Calculated properties

| formula | system | method | remark | result |
|---|---|---|---|---|
| oxygen vacancy in amorphous Ga–Zn–O (Ga:Zn = 1:5) | 150-atom cell, configuration 3 | DFT-HSE06 | a learned potential made the glass; not checked against measurements | percolation threshold energy for long-range hopping above the most stable site, charge state +2 1.73 eV |
| pristine RuAl (110) facet | F atom (in F4W; bonded to W, and to Al of the surface) of reacted WF6 (split into F4W (on Al and Ru) and 2 × F (on Al and Ru)), surface concentration Γ = 1.00 nm⁻² | PBEsol ΔSCF on r2SCAN+rVV10 geometries | not checked against measurements; other products may be lower | BE(F 1s) + Φ(adsorbate-free surface) − BE(F 1s, F bonded to W in WF$_6$ gas) -3.33 eV |
| Gd-doped rutile TiO$_2$ with 2 Gd replacing Ti and 1 O vacancy per 12 formula units | minimum-energy configuration among those examined, symmetry P1, at zero applied stress | r2SCAN+rVV10 | not checked against measurements; the rutile cell is partly reconstructed; the rutile cell can't hold a distortion that may lower it; 4f levels left out | O-projected weight of the valence band edge 0.98; fraction of Ti character at the bottom of the conduction band 0.89; fraction of O character at the bottom of the conduction band 0.09 |
| gas-phase reaction Si(OCH3)3(CH2CH2CH3) + Si(NH2)4 → Si(NH2)(OCH3)2(CH2CH2CH3) + Si(NH2)3(OCH3) | second reactant: a molecular model of an amino group; surface modeled: silicon nitride | r2SCAN-D4//ωB97X-D3(BJ) | not checked against measurements | enthalpy of reaction at 298 K 0.7 kJ mol⁻¹ |
| aqueous conversion of [MoOF(OH)2(H2O)2] (distorted octahedral, doublet) to [MoOF(OH)2(H2O)] (trigonal bipyramidal, doublet) | balancing H2O in the liquid state | PBE0-D3(BJ)/SMD//B3LYP-D4 with no outer waters | not checked against measurements | change in standard Gibbs free energy at 25 °C 3.2 kJ mol⁻¹ |
| amorphous SiO$_2$ capped with amorphous HfO$_2$ | Ti on Hf's site (charge 0; 0.4 Å into the amorphous HfO2 from the interface; nearest its centre are Ti at 0.0 Å, O at 1.8 Å and O at 1.9 Å) in a stack | PBEsol on HSE06 geometries | atoms' shifts narrowly missed their lab check; one small model of the interface | defect-induced Si 2p BE shift in the initial-state approximation (one atom, 3.5 Å from the defect center) 0.02 eV; defect-induced O 1s BE shift in the initial-state approximation (one atom, 3.5 Å from the defect center) -0.02 eV; defect-induced O 1s BE shift in the initial-state approximation (one atom, 3.6 Å from the defect center) -0.03 eV |
| first transition state in the aqueous cleavage of the Si-O bond of Si(OSiH3)2(CH3)-OSiH3 (a cluster model of a low-k organosilicate) by acid hydrolysis with H3O⁺ | 3 further explicit waters, etchant at 1 mol/L, associative path; at this point: Si-O forms and H transfer | ωB97M-V/SMD//B3LYP-D4 | - | Si–O(leaving group) Wiberg bond index 0.46; IAO net charge q(Si) of the central atom 1.77 e; IAO partial charge of the leaving oxygen atom -0.89 e; Wiberg bond index of the forming Si–O bond 0.31 |
| reaction [Ti(C$_2$H$_4$NO$_2$)(OH)$_3$(H$_2$O)](aq) ⇌ [TiO(C$_2$H$_4$NO$_2$)(OH)$_2$(H$_2$O)]⁻(aq) + H⁺(aq) | ligand, in any protonation state: glycinate | LC-ωPBE-D3(BJ)/SMD//B3LYP-D4 with no outer waters and a literature proton hydration energy | the same calculation in ωB97M-V/SMD missed its lab check; the method's mean absolute error on like measurements is 4.1 log units | pKa value at 25 °C 9.2 |
| a free-standing (111) film of 5 cation layers cut from cubic (Fm-3m) HfO2 | in-plane lattice relaxed, with areas as cut, bare, held to its symmetry | r2SCAN+rVV10 | not checked against measurements; keeps its phase only while its symmetry is held | interlayer separation Δz between cation planes 1 and 2 (plane 1 at the surface, two-face average) 2.955 Å; interlayer separation Δz between cation planes 2 and 3 (plane 1 at the surface, two-face average) 3.005 Å |
| aqueous cleavage of the Si-O bond of Si(CH=CH2)(OH)2-OSiH3 (a cluster model of a low-k film or a silane's monolayer) by acid hydrolysis with H3O⁺ | explicit solvation by 3 further H2O, 1 mol dm⁻³ etchant, by an associative mechanism | ωB97M-V/C-PCM//B3LYP-D4 | this method missed its lab check; a structure keeps a stray imaginary mode; probably too high, as the hydronium must stay beside the bond | relative Gibbs energy of TS2 (Si-O cleavage and H transfer, 25 °C, separated reactants = 0) 87.4 kJ mol⁻¹ |
| clean Ir(111) vs. amorphous HfO$_2$ with 6.7 OH/nm² | initial uptake of MoO2Cl2 with no inhibitor, 10 Pa precursor partial pressure | transition-state theory on rev-vdW-DF2//r2SCAN+rVV10 (no better than guessing on published processes) | this method missed its lab check on sticking probabilities; first steps on ideal surfaces, not a film's selectivity; one patch of a glass that a learned potential made; this approach missed its lab check on selectivity; uptake on Ir(111) may be too high | log10 uptake rate on Ir(111) minus log10 uptake rate on HfO$_2$ at 250 °C -0.1 |
| cubic rocksalt (B1) GaN with calcium and zirconium substituting 4.17% and 4.17% of the cations, respectively | zero pressure, one Ga$_{44}$Ca$_2$Zr$_2$N$_{48}$ SQS | DFT-r2SCAN | not checked against measurements | a lattice parameter 4.271 Å |